First-principles data

Ti2Ni2AlSb [R3m], +0.8% biaxial strain in the (0001) plane; GGA-PBEsol; average volume per atom: 16.1 A^3/atom